- calcium fluoroberyllate (CaBeF4) (space group I41/a), +5.4% shear, axes [110] and [001]: DFT (PBEsol) wavenumber of the lowest-lying optical phonon at the Brillouin zone centre (negative if imaginary) 136.7 cm-1, mean electronic dielectric constant ε_∞ 2.255, n_avg (long-wavelength limit, mean over directions) 1.502 [experiment: unstrained CaBeF4 (I41/amd): refractive index 1.393 (at 589 nm, greatest principal value)]
- CuNa4KO2Se (space group P4/mmm): DFT (PBEsol) low-frequency dielectric constant 8.2